Simulation summary

face-centered cubic Th(111)
functional: r²SCAN+D4
vacuum work function: 3.52 eV
experiment: Th (Fm-3m): work function = 3.4 eV (Richardson-Dushman fit, thermionic emission)

Eu2VO4(001) (space group #139)
functional: r2SCAN meta-GGA
vacuum work function: 2.02 eV

CePdAs(10-13) (space group #194)
functional: r²SCAN+rVV10
vacuum work function: 3.18 eV

ZrNb2Te6(20-1) (space group #12)
functional: r²SCAN+D4
vacuum work function: 4.87 eV

MgTiPt2(102) (space group #123)
functional: r2SCAN meta-GGA
vacuum work function: 4.16 eV

InSbTe3(001) (space group #11)
functional: r²SCAN+rVV10
vacuum work function: 5.00 eV

Hf3Ge(121) (space group #86)
functional: r²SCAN+rVV10
vacuum work function: 4.01 eV

CaScPd2(110) (space group #225)
functional: r2SCAN meta-GGA
vacuum work function: 3.02 eV

CaLa2Bi2(100) (space group #127)
functional: r²SCAN+rVV10
vacuum work function: 3.12 eV

RhPtBeZn(110) (space group #216)
functional: r2SCAN meta-GGA
vacuum work function: 4.85 eV

MoRu2(310) (space group #63)
functional: r2SCAN meta-GGA
vacuum work function: 4.51 eV

Ta2NiSi2(31-1) (space group #12), spin polarisation off
functional: r2SCAN meta-GGA
vacuum work function: 4.53 eV